First-principles data

When Si-site K in 3C-silicon carbide (1 × 10^20 defects per cm^3, each with charge +1 and 2 unpaired electrons, no phonon scattering by free carriers) is calculated with r²SCAN + T-matrix and Boltzmann transport (remark: this method missed its lab check on dopants that give free carriers; leaves out scattering by the defect's spin or reorientation), the average phonon-defect scattering rate at 2 THz due to the mass difference only is 0.011 ns⁻¹, the average phonon-defect scattering rate at 3 THz due to the mass difference only is 0.059 ns⁻¹, the average phonon-defect scattering rate at 4 THz due to the mass difference only is 0.22 ns⁻¹, the average phonon-defect scattering rate at 6 THz due to the mass difference only is 1.9 ns⁻¹, the average phonon-defect scattering rate at 8 THz due to the mass difference only is 14 ns⁻¹ and the average phonon-defect scattering rate at 12 THz due to the mass difference only is 18 ns⁻¹.